- Cr2 S15 (R3): PBE average volume per atom 26.9 Å^3/atom
- Br1 Cu1 F3 Tl2 (Aea2): r²SCAN average volume per atom 21.3 Å^3/atom
- Co1 Fe1 Ir2 (Fm-3m): r²SCAN average volume per atom 13.4 Å^3/atom
- Bi1 Cl1 Se1 (Pnma): r²SCAN+rVV10 average volume per atom 27.9 Å^3/atom
- Na2 O4 Sc1 Y1 (I-4m2): r²SCAN average volume per atom 12.4 Å^3/atom
- Bi2 Mn2 Rb1 (I4/mmm): r²SCAN average volume per atom 30.5 Å^3/atom
- Cr2 O6 Ti1 (P4_2/mnm): r²SCAN average volume per atom 9.8 Å^3/atom
- H2 La2 Se1 (P-3m1): r²SCAN average volume per atom 20.5 Å^3/atom
- La12 Ni2 Sn3 (I4/mmm): r²SCAN average volume per atom 31.5 Å^3/atom
- B2 Cr1 Fe1 O6 (R-3): PBE average volume per atom 9.0 Å^3/atom
- As1 H2 K1 O4 (Fdd2): r²SCAN+rVV10 average volume per atom 12.7 Å^3/atom
- I6 Rb3 Tb1 (C2): r²SCAN+rVV10 average volume per atom 51.5 Å^3/atom